DFT results

Within LAK on r²SCAN geometries, an In atom (bonded to 5 O; 3.87 Å from the defect) at an O vacancy holding one H (charge -1; as H on metal; the missing O was bonded to 1 In, 1 Ga and 1 Zn; nearest metals Zn at 1.6 Å, Ga at 2.0 Å, In at 2.5 Å, Ga at 3.2 Å and Zn at 3.7 Å) in amorphous InGaZnO4 of low density (4.75 g/cm³) (remark: such values missed their lab check, which had only other elements; a learned potential made the glass; metals trap two of the electrons, and in HSE06 such forms are almost never as stable as charge +1) is found to have a quadrupole coupling C_Q of ¹¹⁵In of -201 MHz.